First-principles data

cleavage of the SnCl3–OH bond in gas-phase SnCl3(OH)
functional: CCSD(T)//ωB97X-D3(BJ)
remark: not checked against measurements
bond dissociation energy at 0 K: 3.72 eV

bare tungsten(110), tetrakis(tert-butoxo)hafnium adsorbed, 1.48 nm² cell, gas at 10 Pa
functional: transition-state theory on optB88-vdW//r²SCAN+rVV10
remark: not checked against measurements
log10 of the equilibrium site occupancy (fraction of sites) by the intact molecule at 250 °C, neglecting reactions: 0.0